Calculations on B1 CdO with revPBE+D3 yield an ωTO(Γ) of 254 cm^-1. In the lab, it shows a zone-centre TO phonon of 32.5 meV. With DFT (PBE), we obtain for cubic spinel CdCr2O4 (remark: the highest polar mode's) an ωTO(Γ) of 558 cm^-1. With DFT (PBEsol), we obtain for fluorite ZrO2 an ωTO(Γ) of 245 cm^-1. In experiments on it, the zone-centre TO phonon is 354 cm⁻¹ (fluorite). With BLYP, we obtain for K3YF6 in P21/c, No. 14 (remark: the highest polar mode's) an ωTO(Γ) of 386 cm^-1. With rev-vdW-DF2, we obtain for zinc blende BP an ωTO(Γ) of 801 cm^-1. When it is measured, the zone-centre TO phonon is 101.7 meV (zincblende, 300 K). With HSE06+D3, we obtain for KCl an ωTO(Γ) of 155 cm^-1. In experiments on it, the zone-centre TO phonon is 143 cm⁻¹ (NaCl structure, 298 K, IR reflectivity analysis). With DFT-LDA, we obtain for SrBi2Nb2O9 in Cmc21, No. 36 (remark: the highest polar mode's) an ωTO(Γ) of 890 cm^-1. With HSEsol, we obtain for Sc3CrO6 in R-3 (remark: the highest polar mode's) an ωTO(Γ) of 655 cm^-1.